crystal & symmetry & case & functional & remark & result \\
\hline
Pb3Co2Mn & Cmmm & - & r²SCAN+rVV10 & - & E_f 0.20 eV/atom \\
NbLaBa2O6 & I4/m & uniaxial [100] strain of -0.8% & PBEsol & - & elastic strain energy 0.385 meV/atom; uniaxial stress σ (positive in tension) -0.976 GPa \\
CdAsS2Br & C2/m & - & rMS-RPBEl & doubtful: it relaxed to a cell whose proportions differ from the given one's by over 8% & calculated smallest valence-to-conduction band gap at the same k-point 1.319 eV \\
AlBN2 & Pm & biaxially strained by +3.6% in the (100) plane & rev-vdW-DF2 & - & frequency of the lowest Γ-point optical mode (negative values denote imaginary frequencies) 270.4 cm^-1 \\
GaCsRbF5 & Pmmm & - & r²SCAN & without LO-TO splitting & top zone-centre optical mode 514 cm^-1 \\
Cd7S4Se3 & Imm2 & - & SOGGA & - & E_f -0.55 eV/atom \\
ordered KBr0.5Cl0.5 & Cmmm & - & PBEsol & - & calculated smallest valence-to-conduction band gap at the same k-point 4.407 eV \\
Cu2Al2SeSTe2 & C2 & +1.5% uniaxial strain along [010] & LDA & - & calculated smallest valence-to-conduction band gap at the same k-point 0.692 eV \\